Computed values

Within DFT-r2SCAN, Hf2Si2TeSe (space group P4mm, No. 99) is found to have an incompressibility of 51 GPa. LaHfPd2Ga2 (space group P-3m1, No. 164) was studied in DFT-PBEsol, where its incompressibility equals 105 GPa. Within DFT-HSE06, Zr2N2Te (space group P6_3/mmc, No. 194) is found to have an incompressibility of 146 GPa. Within DFT-PBEsol, Rb5NaSOTe (space group P4mm, No. 99) is found to have an incompressibility of 14 GPa.